Calculated properties

At the r2SCAN + T-matrix and Boltzmann transport level, Mn on Si's site in 4H-SiC (P63mc) (4H polytype, quasi-cubic (k) Si site, charge +1, 2 unpaired electrons, no free-carrier scattering, 1e20 defects/cm³) (remark: this method missed its lab check on dopants that give free carriers; the defect's scattering is probably a little low; leaves out scattering by the defect's spin or reorientation) shows a lattice thermal conductivity perpendicular to the c axis at 300 K of 249 W m-1 K-1 and a phonon thermal conductivity parallel to the c-axis at T = 300 K of 217 W m-1 K-1.